Calculated properties

Q: What does N12-SX give for ZnCa₂NSb (P2₁/m, monoclinic) (on the lattice of Sr2ZnNSb)?
A: The calculated minimum direct band gap is 1.142 eV.

Task: estimate the HSE06+D3(BJ) result for As₂SSe₂ (R-3m, rhombohedral) (at 2 GPa).
Answer: calculated minimum direct band gap 0.508 eV

Q: What does DFT-r2SCAN give for GaZn₂LiS₄ (I-42m, tetragonal) (-0.8% biaxial strain in the (100) plane)?
A: The calculated minimum direct band gap is 3.137 eV.

Q: What does HSE12s give for BeNaAs (P6₃/mmc, hexagonal)?
A: The calculated minimum direct band gap is 2.197 eV.